formula  space group  method  formation energy from the elements [eV per atom]
Co2GaTaS6  R3m  r2SCAN+rVV10  -0.8
CrAgAl₂  No. 99  r2SCAN meta-GGA  -0.1